Calculated properties

Calculations on orthorhombic Ni<sub>2</sub>O<sub>3</sub> (Fddd) with r2SCAN+U yield an atomic volume of 9.7 Å^3/atom.